Relaxed structures from a DFT study of these cases, among others:
- the reaction O(surface) + 2 HBr(g) → 2 Br(surface) + H2O(g) on initially bare rutile TiO2(110), after replacing 0.9 O per nm² by 2 Br each
- the reaction O(surface) + Br2(g) → 2 Br(surface) + 1/2 O2(g) on initially bare rutile TiO2(110), after replacing 0.9 O per nm² by 2 Br each
- the reaction O(surface) + 2 HBr(g) → 2 Br(surface) + H2O(g) on initially bare rutile TiO2(110), after replacing 1.7 O per nm² by 2 Br each
- the reaction O(surface) + Br2(g) → 2 Br(surface) + 1/2 O2(g) on initially bare rutile TiO2(110), after replacing 1.7 O per nm² by 2 Br each
- the removal of one surface atom as TiBr4(g) on initially bare rutile TiO2(110), after replacing 1.7 O per nm² by 2 Br each
- the reaction O(surface) + 2 HBr(g) → 2 Br(surface) + H2O(g) on initially bare rutile TiO2(110), after replacing 2.6 O per nm² by 2 Br each
- the reaction O(surface) + Br2(g) → 2 Br(surface) + 1/2 O2(g) on initially bare rutile TiO2(110), after replacing 2.6 O per nm² by 2 Br each
- the removal of one surface atom as TiBr4(g) on initially bare rutile TiO2(110), after replacing 2.6 O per nm² by 2 Br each

They can include metastable forms and reference structures, such as a clean host or a free molecule. Learned potentials proposed many of the starting structures, and made any amorphous part.

The surface at one coverage (Br2H12O77Ti36), relaxed in r2SCAN+rVV10 with the first 54 atoms held:
127
Lattice="10.9719 0 0 3.3121 10.4601 0 0 0 30" pbc="T T F"
H 0.693 0.504 2
H 3.074 2.247 2
H 5.455 3.991 2
H 7.835 5.734 2
H 10.216 7.477 2
H 12.597 9.221 2
H 6.201 1.511 2.433
O 2.484 1.582 2.391
O 4.865 3.325 2.391
H 8.581 3.255 2.433
H 10.962 4.998 2.433
O 7.245 5.068 2.391
H 2.371 6.741 2.433
O 9.626 6.812 2.391
H 4.751 8.485 2.433
O 12.007 8.555 2.391
H 7.132 10.228 2.433
O 3.415 10.299 2.391
O 6.676 0.872 3.001
O 9.057 2.615 3.001
O 11.438 4.358 3.001
O 2.846 6.102 3.001
O 5.227 7.845 3.001
O 7.608 9.588 3.001
Ti 0 0 4.27
Ti 5.486 0 4.27
O 9.032 0.152 4.27
O 4.321 1.591 4.27
Ti 2.381 1.743 4.27
Ti 7.867 1.743 4.27
O 11.413 1.895 4.27
O 6.701 3.335 4.27
Ti 4.761 3.487 4.27
Ti 10.247 3.487 4.27
O 2.821 3.639 4.27
O 9.082 5.078 4.27
Ti 1.656 5.23 4.27
Ti 7.142 5.23 4.27
O 5.202 5.382 4.27
O 11.463 6.821 4.27
Ti 4.037 6.973 4.27
Ti 9.523 6.973 4.27
O 7.583 7.125 4.27
O 2.871 8.565 4.27
Ti 6.417 8.717 4.27
Ti 11.903 8.717 4.27
O 9.963 8.869 4.27
O 5.252 10.308 4.27
O 6.676 0.872 5.538
O 9.057 2.615 5.538
O 11.438 4.358 5.538
O 2.846 6.102 5.538
O 5.227 7.845 5.538
O 7.608 9.588 5.538
O 2.386 1.725 6.297
O 4.781 3.479 6.294
O 7.159 5.221 6.303
O 9.545 6.958 6.293
O 11.94 8.713 6.297
O 3.334 10.446 6.311
Ti 3.564 2.561 7.414
Ti 10.773 7.862 7.414
O 4.739 1.023 7.55
O 11.022 2.458 7.55
O 2.425 4.187 7.549
Ti 5.976 4.322 7.467
O 9.507 4.519 7.547
Ti 8.377 6.078 7.467
O 7.188 7.665 7.534
O 9.575 9.415 7.537
O 8.632 0.703 7.554
Ti 1.161 0.799 7.579
O 7.119 2.775 7.552
Ti 11.471 4.335 7.579
O 4.809 5.926 7.553
O 11.89 6.255 7.563
Ti 5.255 7.813 7.575
O 3.298 7.985 7.578
Ti 13.177 9.62 7.576
O 5.681 9.73 7.561
Ti 6.695 0.85 7.668
Ti 9.08 2.594 7.675
Ti 2.861 6.093 7.734
Ti 7.628 9.569 7.673
O 2.411 1.744 8.825
O 4.774 3.483 8.831
O 7.161 5.221 8.836
O 9.53 6.972 8.828
O 11.904 8.7 8.826
O 3.329 10.455 8.84
O 6.684 0.864 9.526
O 9.057 2.614 9.522
O 11.449 4.351 9.516
O 5.268 7.82 9.512
O 7.646 9.571 9.524
O 2.867 6.075 9.593
Ti 2.391 1.718 10.618
Ti 4.754 3.495 10.618
Ti 7.164 5.213 10.632
Ti 9.539 6.976 10.617
Ti 11.946 8.694 10.619
O 9.05 0.081 10.917
O 4.309 1.637 10.947
O 11.462 1.861 10.91
O 2.849 3.61 10.93
O 9.061 5.099 10.943
Ti 12.502 5.116 10.878
O 5.238 5.357 10.932
O 11.458 6.822 10.917
Ti 4.196 7.068 10.857
O 2.868 8.551 10.882
O 5.28 10.348 10.904
Ti 5.522 0.006 11.004
Ti 7.858 1.718 10.994
O 6.676 3.371 10.955
Ti 10.2 3.432 10.991
O 7.637 7.079 10.954
Ti 6.501 8.749 10.994
O 10.02 8.811 10.954
Ti 3.325 10.457 11.136
O 11.412 4.317 12.043
O 5.274 7.873 12.032
O 6.694 0.863 12.082
O 9.053 2.576 12.074
O 7.649 9.598 12.083
Br 2.856 6.112 12.896
Br 3.334 10.406 13.498

The surface at one coverage (Br4H12O76Ti36), relaxed in r2SCAN+rVV10 with the first 54 atoms held:
128
Lattice="10.9719 0 0 3.3121 10.4601 0 0 0 30" pbc="T T F"
H 0.693 0.504 2
H 3.074 2.247 2
H 5.455 3.991 2
H 7.835 5.734 2
H 10.216 7.477 2
H 12.597 9.221 2
H 6.201 1.511 2.433
O 2.484 1.582 2.391
O 4.865 3.325 2.391
H 8.581 3.255 2.433
H 10.962 4.998 2.433
O 7.245 5.068 2.391
H 2.371 6.741 2.433
O 9.626 6.812 2.391
H 4.751 8.485 2.433
O 12.007 8.555 2.391
H 7.132 10.228 2.433
O 3.415 10.299 2.391
O 6.676 0.872 3.001
O 9.057 2.615 3.001
O 11.438 4.358 3.001
O 2.846 6.102 3.001
O 5.227 7.845 3.001
O 7.608 9.588 3.001
Ti 0 0 4.27
Ti 5.486 0 4.27
O 9.032 0.152 4.27
O 4.321 1.591 4.27
Ti 2.381 1.743 4.27
Ti 7.867 1.743 4.27
O 11.413 1.895 4.27
O 6.701 3.335 4.27
Ti 4.761 3.487 4.27
Ti 10.247 3.487 4.27
O 2.821 3.639 4.27
O 9.082 5.078 4.27
Ti 1.656 5.23 4.27
Ti 7.142 5.23 4.27
O 5.202 5.382 4.27
O 11.463 6.821 4.27
Ti 4.037 6.973 4.27
Ti 9.523 6.973 4.27
O 7.583 7.125 4.27
O 2.871 8.565 4.27
Ti 6.417 8.717 4.27
Ti 11.903 8.717 4.27
O 9.963 8.869 4.27
O 5.252 10.308 4.27
O 6.676 0.872 5.538
O 9.057 2.615 5.538
O 11.438 4.358 5.538
O 2.846 6.102 5.538
O 5.227 7.845 5.538
O 7.608 9.588 5.538
O 0.035 0 6.284
O 2.399 1.732 6.303
O 4.768 3.465 6.282
O 7.177 5.229 6.284
O 9.541 6.962 6.303
O 11.91 8.695 6.282
Ti 5.969 4.348 7.362
Ti 13.11 9.578 7.362
O 8.636 0.707 7.533
O 4.754 1.018 7.548
O 7.129 2.764 7.546
O 2.424 4.199 7.535
O 4.806 5.937 7.534
O 11.897 6.248 7.548
O 3.3 7.994 7.547
O 9.566 9.429 7.535
Ti 1.262 0.895 7.566
Ti 6.694 0.867 7.578
O 11.009 2.45 7.551
Ti 3.535 2.562 7.576
Ti 11.454 4.345 7.569
O 9.507 4.499 7.563
Ti 2.866 6.093 7.578
Ti 8.403 6.126 7.566
O 7.179 7.679 7.551
Ti 10.677 7.792 7.576
Ti 7.627 9.572 7.569
O 5.677 9.729 7.563
Ti 9.072 2.602 7.694
Ti 5.238 7.834 7.694
O 2.397 1.738 8.829
O 4.789 3.493 8.806
O 7.138 5.212 8.807
O 9.539 6.968 8.829
O 11.931 8.723 8.806
O 3.308 10.442 8.807
O 6.71 0.868 9.515
O 11.459 4.346 9.504
O 2.88 6.098 9.515
O 7.629 9.576 9.504
O 9.066 2.593 9.581
O 5.236 7.824 9.581
Ti 4.771 3.472 10.591
Ti 7.162 5.222 10.589
Ti 11.913 8.702 10.591
Ti 3.332 10.452 10.589
Ti 10.372 3.553 10.825
Ti 6.542 8.783 10.825
O 9.07 0.115 10.916
O 4.338 1.624 10.886
Ti 7.777 1.655 10.873
O 11.421 1.851 10.874
O 6.701 3.351 10.909
O 2.88 3.613 10.892
O 9.066 5.067 10.868
O 5.24 5.345 10.916
Ti 3.947 6.885 10.873
O 11.479 6.854 10.886
O 7.591 7.082 10.874
O 2.871 8.581 10.909
O 10.022 8.843 10.892
O 5.236 10.297 10.869
Ti 1.674 5.219 10.969
Ti 8.816 10.449 10.969
Ti 2.399 1.731 11.109
Ti 9.541 6.961 11.109
O 6.679 0.852 12.044
O 11.461 4.353 12.018
O 2.85 6.082 12.044
O 7.631 9.584 12.018
Br 9.086 2.616 12.885
Br 5.256 7.846 12.885
Br 2.365 1.701 13.471
Br 9.506 6.93 13.471

The surface at one coverage (Br6H12O75Ti36), relaxed in r2SCAN+rVV10 with the first 54 atoms held:
129
Lattice="10.9719 0 0 3.3121 10.4601 0 0 0 30" pbc="T T F"
H 0.693 0.504 2
H 3.074 2.247 2
H 5.455 3.991 2
H 7.835 5.734 2
H 10.216 7.477 2
H 12.597 9.221 2
H 6.201 1.511 2.433
O 2.484 1.582 2.391
O 4.865 3.325 2.391
H 8.581 3.255 2.433
H 10.962 4.998 2.433
O 7.245 5.068 2.391
H 2.371 6.741 2.433
O 9.626 6.812 2.391
H 4.751 8.485 2.433
O 12.007 8.555 2.391
H 7.132 10.228 2.433
O 3.415 10.299 2.391
O 6.676 0.872 3.001
O 9.057 2.615 3.001
O 11.438 4.358 3.001
O 2.846 6.102 3.001
O 5.227 7.845 3.001
O 7.608 9.588 3.001
Ti 0 0 4.27
Ti 5.486 0 4.27
O 9.032 0.152 4.27
O 4.321 1.591 4.27
Ti 2.381 1.743 4.27
Ti 7.867 1.743 4.27
O 11.413 1.895 4.27
O 6.701 3.335 4.27
Ti 4.761 3.487 4.27
Ti 10.247 3.487 4.27
O 2.821 3.639 4.27
O 9.082 5.078 4.27
Ti 1.656 5.23 4.27
Ti 7.142 5.23 4.27
O 5.202 5.382 4.27
O 11.463 6.821 4.27
Ti 4.037 6.973 4.27
Ti 9.523 6.973 4.27
O 7.583 7.125 4.27
O 2.871 8.565 4.27
Ti 6.417 8.717 4.27
Ti 11.903 8.717 4.27
O 9.963 8.869 4.27
O 5.252 10.308 4.27
O 6.676 0.872 5.538
O 9.057 2.615 5.538
O 11.438 4.358 5.538
O 2.846 6.102 5.538
O 5.227 7.845 5.538
O 7.608 9.588 5.538
O 2.405 1.726 6.283
O 4.784 3.478 6.279
O 7.181 5.238 6.297
O 9.531 6.951 6.303
O 11.914 8.684 6.267
O 3.351 10.447 6.27
Ti 6.037 4.382 7.449
Ti 13.113 9.58 7.353
O 8.637 0.701 7.508
O 4.757 1.012 7.55
O 11.012 2.447 7.512
Ti 3.586 2.584 7.491
O 7.133 2.749 7.541
O 2.433 4.211 7.53
O 4.796 5.947 7.537
Ti 10.642 7.771 7.501
O 3.306 7.987 7.547
O 9.56 9.426 7.528
Ti 7.637 9.563 7.531
Ti 1.279 0.922 7.592
Ti 9.084 2.592 7.559
Ti 11.439 4.356 7.59
O 9.516 4.493 7.557
Ti 2.867 6.073 7.551
O 11.909 6.246 7.559
O 7.167 7.687 7.562
Ti 5.236 7.846 7.577
O 5.679 9.719 7.559
Ti 6.699 0.867 7.654
Ti 8.337 6.072 7.733
O 2.399 1.746 8.805
O 4.765 3.494 8.781
O 7.133 5.203 8.841
O 9.546 6.981 8.85
O 11.947 8.728 8.776
O 3.315 10.442 8.791
O 6.729 0.846 9.547
O 9.089 2.574 9.494
O 11.448 4.311 9.493
O 7.646 9.577 9.499
O 2.882 6.099 9.587
O 5.227 7.809 9.601
Ti 11.927 8.699 10.544
Ti 4.774 3.467 10.554
Ti 3.37 10.419 10.578
Ti 4.052 6.927 10.717
O 4.36 1.608 10.826
Ti 8.01 1.778 10.824
O 6.679 3.29 10.785
O 2.856 3.611 10.843
Ti 12.51 5.102 10.848
O 11.506 6.825 10.805
O 10.041 8.878 10.815
O 5.267 10.294 10.813
Ti 8.775 10.413 10.806
O 9.089 0.103 10.892
O 11.432 1.814 10.891
O 9.087 5.094 10.877
O 5.191 5.349 10.879
O 7.595 7.084 10.91
O 2.885 8.555 10.889
Ti 6.573 8.735 10.882
Ti 10.247 3.448 10.951
Ti 7.165 5.158 11.043
Ti 9.57 6.966 11.046
Ti 2.402 1.72 11.06
O 9.067 2.605 12.018
O 11.425 4.312 12.021
O 7.681 9.592 11.987
Br 6.687 0.88 12.859
Br 2.788 6.011 12.85
Br 5.267 8.017 12.868
Br 2.471 1.697 13.426
Br 7.022 4.913 13.403
Br 9.759 7.134 13.404

The surface at one coverage (Br8H12O74Ti36), relaxed in r2SCAN+rVV10 with the first 54 atoms held:
130
Lattice="10.9719 0 0 3.3121 10.4601 0 0 0 30" pbc="T T F"
H 0.693 0.504 2
H 3.074 2.247 2
H 5.455 3.991 2
H 7.835 5.734 2
H 10.216 7.477 2
H 12.597 9.221 2
H 6.201 1.511 2.433
O 2.484 1.582 2.391
O 4.865 3.325 2.391
H 8.581 3.255 2.433
H 10.962 4.998 2.433
O 7.245 5.068 2.391
H 2.371 6.741 2.433
O 9.626 6.812 2.391
H 4.751 8.485 2.433
O 12.007 8.555 2.391
H 7.132 10.228 2.433
O 3.415 10.299 2.391
O 6.676 0.872 3.001
O 9.057 2.615 3.001
O 11.438 4.358 3.001
O 2.846 6.102 3.001
O 5.227 7.845 3.001
O 7.608 9.588 3.001
Ti 0 0 4.27
Ti 5.486 0 4.27
O 9.032 0.152 4.27
O 4.321 1.591 4.27
Ti 2.381 1.743 4.27
Ti 7.867 1.743 4.27
O 11.413 1.895 4.27
O 6.701 3.335 4.27
Ti 4.761 3.487 4.27
Ti 10.247 3.487 4.27
O 2.821 3.639 4.27
O 9.082 5.078 4.27
Ti 1.656 5.23 4.27
Ti 7.142 5.23 4.27
O 5.202 5.382 4.27
O 11.463 6.821 4.27
Ti 4.037 6.973 4.27
Ti 9.523 6.973 4.27
O 7.583 7.125 4.27
O 2.871 8.565 4.27
Ti 6.417 8.717 4.27
Ti 11.903 8.717 4.27
O 9.963 8.869 4.27
O 5.252 10.308 4.27
O 6.676 0.872 5.538
O 9.057 2.615 5.538
O 11.438 4.358 5.538
O 2.846 6.102 5.538
O 5.227 7.845 5.538
O 7.608 9.588 5.538
O 2.381 1.726 6.286
O 4.778 3.483 6.266
O 7.176 5.238 6.287
O 9.532 6.944 6.286
O 11.931 8.698 6.266
O 3.354 10.456 6.286
Ti 3.541 2.559 7.441
Ti 6.029 4.381 7.44
Ti 10.672 7.803 7.441
Ti 13.16 9.626 7.439
O 8.632 0.714 7.511
O 4.752 1.011 7.524
O 11.015 2.469 7.546
Ti 9.071 2.605 7.518
O 7.136 2.757 7.524
O 2.418 4.213 7.543
O 4.788 5.948 7.543
Ti 2.862 6.094 7.496
O 7.167 7.686 7.547
O 9.56 9.428 7.511
Ti 7.625 9.58 7.518
Ti 6.692 0.862 7.615
Ti 11.448 4.344 7.576
O 9.529 4.499 7.559
O 11.908 6.236 7.556
Ti 5.249 7.84 7.577
O 3.306 7.972 7.556
O 5.68 9.715 7.559
Ti 1.208 0.862 7.73
Ti 8.35 6.091 7.729
O 2.421 1.745 8.829
O 4.755 3.512 8.754
O 7.142 5.203 8.829
O 9.554 6.988 8.829
O 11.941 8.681 8.754
O 14.275 10.445 8.829
O 6.696 0.859 9.505
O 9.07 2.597 9.476
O 7.633 9.579 9.476
O 11.456 4.345 9.593
O 2.866 6.088 9.614
O 5.247 7.832 9.593
Ti 4.771 3.486 10.514
Ti 11.927 8.697 10.514
O 9.009 0.101 10.748
O 4.381 1.62 10.742
O 6.669 3.296 10.743
Ti 12.614 5.196 10.738
Ti 4.086 6.985 10.738
O 10.033 8.885 10.746
Ti 7.933 1.767 10.769
O 2.847 3.647 10.841
O 5.201 5.369 10.842
O 11.503 6.812 10.836
O 2.882 8.534 10.838
Ti 8.767 10.414 10.766
O 11.458 1.88 10.86
Ti 10.157 3.394 10.864
O 9.105 5.093 10.856
O 7.597 7.088 10.86
Ti 6.546 8.784 10.866
O 5.244 10.301 10.857
Ti 10.956 0.003 10.993
Ti 2.433 1.717 10.995
Ti 7.164 5.179 10.995
Ti 9.536 6.999 10.991
O 9.021 2.565 11.964
O 7.68 9.617 11.964
Br 6.693 0.862 12.819
Br 2.864 6.092 12.814
Br 11.324 4.251 12.856
Br 5.378 7.931 12.857
Br 2.759 1.723 13.36
Br 7.062 4.874 13.361
Br 9.644 7.306 13.359
Br 13.945 10.456 13.36

The surface at one coverage (Br12H12O72Ti36), relaxed in r2SCAN+rVV10 with the first 54 atoms held:
132
Lattice="10.9719 0 0 3.3121 10.4601 0 0 0 30" pbc="T T F"
H 0.693 0.504 2
H 3.074 2.247 2
H 5.455 3.991 2
H 7.835 5.734 2
H 10.216 7.477 2
H 12.597 9.221 2
H 6.201 1.511 2.433
O 2.484 1.582 2.391
O 4.865 3.325 2.391
H 8.581 3.255 2.433
H 10.962 4.998 2.433
O 7.245 5.068 2.391
H 2.371 6.741 2.433
O 9.626 6.812 2.391
H 4.751 8.485 2.433
O 12.007 8.555 2.391
H 7.132 10.228 2.433
O 3.415 10.299 2.391
O 6.676 0.872 3.001
O 9.057 2.615 3.001
O 11.438 4.358 3.001
O 2.846 6.102 3.001
O 5.227 7.845 3.001
O 7.608 9.588 3.001
Ti 0 0 4.27
Ti 5.486 0 4.27
O 9.032 0.152 4.27
O 4.321 1.591 4.27
Ti 2.381 1.743 4.27
Ti 7.867 1.743 4.27
O 11.413 1.895 4.27
O 6.701 3.335 4.27
Ti 4.761 3.487 4.27
Ti 10.247 3.487 4.27
O 2.821 3.639 4.27
O 9.082 5.078 4.27
Ti 1.656 5.23 4.27
Ti 7.142 5.23 4.27
O 5.202 5.382 4.27
O 11.463 6.821 4.27
Ti 4.037 6.973 4.27
Ti 9.523 6.973 4.27
O 7.583 7.125 4.27
O 2.871 8.565 4.27
Ti 6.417 8.717 4.27
Ti 11.903 8.717 4.27
O 9.963 8.869 4.27
O 5.252 10.308 4.27
O 6.676 0.872 5.538
O 9.057 2.615 5.538
O 11.438 4.358 5.538
O 2.846 6.102 5.538
O 5.227 7.845 5.538
O 7.608 9.588 5.538
O 2.398 1.747 6.278
O 4.802 3.504 6.303
O 7.164 5.211 6.32
O 9.551 6.931 6.292
O 11.931 8.676 6.295
O 3.335 10.442 6.289
Ti 10.709 7.881 7.418
O 8.634 0.702 7.509
Ti 1.175 0.85 7.511
O 4.731 1.012 7.479
O 11.054 2.471 7.514
Ti 3.662 2.581 7.456
Ti 11.49 4.336 7.494
O 4.78 5.93 7.546
Ti 8.326 6.022 7.502
Ti 2.854 6.121 7.513
O 7.167 7.671 7.51
O 9.571 9.395 7.459
O 5.682 9.72 7.539
Ti 6.707 0.868 7.619
Ti 9.048 2.596 7.612
O 7.144 2.766 7.566
O 2.422 4.211 7.556
O 9.54 4.514 7.563
O 11.906 6.24 7.606
Ti 5.271 7.834 7.603
O 3.279 7.969 7.554
Ti 7.61 9.556 7.568
Ti 13.183 9.641 7.613
Ti 5.92 4.334 7.677
O 2.419 1.718 8.786
O 9.491 6.974 8.847
O 3.337 10.455 8.821
O 4.778 3.473 8.853
O 7.154 5.26 8.907
O 11.926 8.74 8.858
O 6.59 0.756 9.425
O 9.148 2.568 9.449
O 7.7 9.555 9.446
O 5.189 7.78 9.498
O 11.504 4.31 9.589
O 2.926 6.104 9.673
Ti 8.802 10.338 10.542
Ti 2.456 1.69 10.567
Ti 10.254 3.382 10.561
Ti 11.963 8.567 10.645
Ti 9.57 6.922 10.661
O 4.381 1.554 10.785
O 11.473 1.849 10.813
O 9.145 4.978 10.762
Ti 7.213 5.09 10.836
Ti 1.814 5.151 10.773
O 11.515 6.77 10.808
Ti 4.282 7.03 10.766
O 10.006 8.785 10.8
O 2.836 3.605 10.895
O 2.877 8.638 10.943
Ti 4.882 3.373 11.034
O 6.71 3.371 10.96
O 5.267 5.419 10.969
O 5.373 10.413 10.996
Ti 3.605 10.443 11.237
O 7.842 7.024 11.417
Br 8.596 0.414 11.739
Br 11.101 3.934 12.836
Br 2.683 6.083 12.863
Br 5.318 7.939 12.94
Br 8.152 10.01 13.023
O 0.297 0.128 13.057
Br 4.62 3.147 13.411
Ti 7.809 7.417 13.352
Br 7.474 4.966 13.543
Br 10.213 7.255 13.568
Ti 0.096 0.272 14.805
Br 9.35 1.789 15.283
Br 2.131 0.992 15.691
Br 7.331 7.78 15.652
Br 2.785 8.656 15.686

The surface at one coverage (Br12H12O72Ti36), relaxed in r2SCAN+rVV10 with the first 54 atoms held:
132
Lattice="10.9719 0 0 3.3121 10.4601 0 0 0 30" pbc="T T F"
H 0.693 0.504 2
H 3.074 2.247 2
H 5.455 3.991 2
H 7.835 5.734 2
H 10.216 7.477 2
H 12.597 9.221 2
H 6.201 1.511 2.433
O 2.484 1.582 2.391
O 4.865 3.325 2.391
H 8.581 3.255 2.433
H 10.962 4.998 2.433
O 7.245 5.068 2.391
H 2.371 6.741 2.433
O 9.626 6.812 2.391
H 4.751 8.485 2.433
O 12.007 8.555 2.391
H 7.132 10.228 2.433
O 3.415 10.299 2.391
O 6.676 0.872 3.001
O 9.057 2.615 3.001
O 11.438 4.358 3.001
O 2.846 6.102 3.001
O 5.227 7.845 3.001
O 7.608 9.588 3.001
Ti 0 0 4.27
Ti 5.486 0 4.27
O 9.032 0.152 4.27
O 4.321 1.591 4.27
Ti 2.381 1.743 4.27
Ti 7.867 1.743 4.27
O 11.413 1.895 4.27
O 6.701 3.335 4.27
Ti 4.761 3.487 4.27
Ti 10.247 3.487 4.27
O 2.821 3.639 4.27
O 9.082 5.078 4.27
Ti 1.656 5.23 4.27
Ti 7.142 5.23 4.27
O 5.202 5.382 4.27
O 11.463 6.821 4.27
Ti 4.037 6.973 4.27
Ti 9.523 6.973 4.27
O 7.583 7.125 4.27
O 2.871 8.565 4.27
Ti 6.417 8.717 4.27
Ti 11.903 8.717 4.27
O 9.963 8.869 4.27
O 5.252 10.308 4.27
O 6.676 0.872 5.538
O 9.057 2.615 5.538
O 11.438 4.358 5.538
O 2.846 6.102 5.538
O 5.227 7.845 5.538
O 7.608 9.588 5.538
O 2.382 1.709 6.28
O 4.8 3.454 6.252
O 7.191 5.231 6.28
O 9.573 6.964 6.323
O 3.322 10.42 6.324
O 11.918 8.713 6.354
Ti 1.228 0.897 7.445
Ti 8.316 6.086 7.444
Ti 6.729 0.809 7.506
O 10.992 2.427 7.515
O 2.407 4.176 7.457
O 9.487 4.498 7.537
O 4.826 5.948 7.458
O 7.213 7.695 7.516
O 5.694 9.756 7.537
O 8.639 0.698 7.567
O 4.758 0.996 7.553
Ti 3.67 2.638 7.567
Ti 9.071 2.637 7.599
O 7.148 2.746 7.554
Ti 5.917 4.284 7.568
Ti 11.472 4.347 7.591
Ti 2.898 6.042 7.578
O 11.915 6.247 7.567
Ti 5.237 7.816 7.592
Ti 10.758 7.8 7.568
O 3.292 7.968 7.567
O 9.572 9.416 7.567
Ti 13.14 9.546 7.567
Ti 7.592 9.587 7.599
O 4.765 3.497 8.728
O 2.39 1.796 8.835
O 7.105 5.248 8.835
O 9.553 6.988 8.895
O 14.275 10.446 8.895
O 11.969 8.64 8.968
O 11.396 4.301 9.434
O 5.305 7.876 9.435
O 6.712 0.835 9.478
O 9.099 2.656 9.589
O 7.567 9.57 9.59
Br 3.065 5.812 9.991
Ti 10.88 0.111 10.742
Ti 2.465 1.567 10.654
Ti 7.88 1.743 10.696
Ti 7.298 5.106 10.654
Ti 9.457 7.104 10.741
Ti 8.806 10.456 10.696
O 4.368 1.621 10.81
O 6.672 3.308 10.809
Ti 10.522 3.629 10.805
O 9.081 5.09 10.786
Ti 6.211 8.507 10.805
O 5.254 10.322 10.786
O 8.985 0.183 10.863
O 11.509 1.963 10.856
O 7.502 7.063 10.856
Ti 11.979 8.626 10.854
O 9.96 8.932 10.863
O 11.291 6.921 11.272
O 2.841 8.768 11.272
O 6.52 1.097 11.954
Ti 5.421 2.599 12.184
O 11.29 4.513 12.238
O 5.136 8.042 12.239
Br 8.972 2.684 12.808
Br 2.869 2.87 12.799
Br 5.932 5.114 12.798
Br 7.58 9.699 12.808
Ti 11.393 5.976 13.202
Ti 3.71 8.385 13.202
Br 2.908 6.03 13.313
Br 0.362 0.365 13.432
Br 9.078 6.748 13.432
Br 11.908 8.724 13.651
Br 5.685 2.239 14.552
Br 11.327 5.083 15.401
Br 4.581 8.178 15.402
